Calculated properties

We ran DFT-PBEsol on Ni3Sn4 (space group C2/m) and found that its bulk modulus is 116 GPa.